PBEsol gives Ag4TiTe2S2 in C2 a mean electronic relative permittivity of 9.850 and a long-wavelength refractive index (mean over directions) of 3.138.